Task: estimate the DFT (r2SCAN) result for LiBa3SbO6 (R-3c).
Answer: vibrational free energy (50 K) 49 meV/atom, vibrational free energy (100 K) 46 meV/atom, vibrational free energy (200 K) 32 meV/atom, vibrational free energy (298 K) 9 meV/atom, vibrational free energy (600 K) -102 meV/atom and vibrational free energy (1000 K) -306 meV/atom

Q: What does DFT (r2SCAN) give for TlIO3 (R3m)?
A: The vibrational free energy (50 K) is 47 meV/atom, the vibrational free energy (100 K) is 40 meV/atom, the vibrational free energy (200 K) is 16 meV/atom, the vibrational free energy (298 K) is -17 meV/atom, the vibrational free energy (600 K) is -156 meV/atom and the vibrational free energy (1000 K) is -398 meV/atom.

Task: estimate the DFT (r2SCAN) result for Y3CuSnS7 (P63).
Answer: vibrational free energy (50 K) 36 meV/atom, vibrational free energy (100 K) 33 meV/atom, vibrational free energy (200 K) 16 meV/atom, vibrational free energy (298 K) -12 meV/atom, vibrational free energy (600 K) -138 meV/atom and vibrational free energy (1000 K) -364 meV/atom

Task: estimate the r2SCAN+rVV10 result for SnHPO4 (P21/c).
Answer: vibrational free energy (50 K) 113 meV/atom, vibrational free energy (100 K) 111 meV/atom, vibrational free energy (200 K) 101 meV/atom, vibrational free energy (298 K) 86 meV/atom, vibrational free energy (600 K) 8 meV/atom and vibrational free energy (1000 K) -143 meV/atom

Q: What does DFT (r2SCAN) give for ZrOSe (P213)?
A: The vibrational free energy (50 K) is 48 meV/atom, the vibrational free energy (100 K) is 45 meV/atom, the vibrational free energy (200 K) is 33 meV/atom, the vibrational free energy (298 K) is 11 meV/atom, the vibrational free energy (600 K) is -95 meV/atom and the vibrational free energy (1000 K) is -294 meV/atom.

Q: What does r2SCAN+rVV10 give for K2CuTaSe4 (Fddd)?
A: The vibrational free energy (50 K) is 23 meV/atom, the vibrational free energy (100 K) is 16 meV/atom, the vibrational free energy (200 K) is -11 meV/atom, the vibrational free energy (298 K) is -49 meV/atom, the vibrational free energy (600 K) is -211 meV/atom and the vibrational free energy (1000 K) is -484 meV/atom.

Q: What does DFT (r2SCAN) give for Mg3MoN3 (Cmcm)?
A: The vibrational free energy (50 K) is 68 meV/atom, the vibrational free energy (100 K) is 67 meV/atom, the vibrational free energy (200 K) is 60 meV/atom, the vibrational free energy (298 K) is 45 meV/atom, the vibrational free energy (600 K) is -35 meV/atom and the vibrational free energy (1000 K) is -196 meV/atom.

Q: What does DFT (r2SCAN) give for Ag2MgGeO4 (I-4)?
A: The vibrational free energy (50 K) is 58 meV/atom, the vibrational free energy (100 K) is 54 meV/atom, the vibrational free energy (200 K) is 38 meV/atom, the vibrational free energy (298 K) is 14 meV/atom, the vibrational free energy (600 K) is -97 meV/atom and the vibrational free energy (1000 K) is -299 meV/atom.

Task: estimate the DFT (r2SCAN) result for BaLaZrN3 (P21/m).
Answer: vibrational free energy (50 K) 48 meV/atom, vibrational free energy (100 K) 45 meV/atom, vibrational free energy (200 K) 31 meV/atom, vibrational free energy (298 K) 8 meV/atom, vibrational free energy (600 K) -103 meV/atom and vibrational free energy (1000 K) -308 meV/atom

Q: What does r2SCAN+U give for Y2Co(SO4)2(TeO3)2 (P-1)?
A: The vibrational free energy (50 K) is 79 meV/atom, the vibrational free energy (100 K) is 77 meV/atom, the vibrational free energy (200 K) is 67 meV/atom, the vibrational free energy (298 K) is 49 meV/atom, the vibrational free energy (600 K) is -37 meV/atom and the vibrational free energy (1000 K) is -205 meV/atom.

Task: estimate the r2SCAN+U result for FeIn(AsO4)2 (I-4m2).
Answer: vibrational free energy (50 K) 73 meV/atom, vibrational free energy (100 K) 71 meV/atom, vibrational free energy (200 K) 62 meV/atom, vibrational free energy (298 K) 46 meV/atom, vibrational free energy (600 K) -40 meV/atom and vibrational free energy (1000 K) -207 meV/atom

Task: estimate the r2SCAN+rVV10 result for Rb3SbS3 (P213).
Answer: vibrational free energy (50 K) 22 meV/atom, vibrational free energy (100 K) 15 meV/atom, vibrational free energy (200 K) -14 meV/atom, vibrational free energy (298 K) -53 meV/atom, vibrational free energy (600 K) -218 meV/atom and vibrational free energy (1000 K) -497 meV/atom